DFT results

Formula  Symmetry  Method  Correction by diffusion Monte Carlo to the cohesive energy [eV per atom]
triclinic Rb3Y4Sb3S12  P-1, No. 2  diffusion Monte Carlo on cohesion (with LDA's fixed nodes, against r2SCAN+rVV10)  -0.12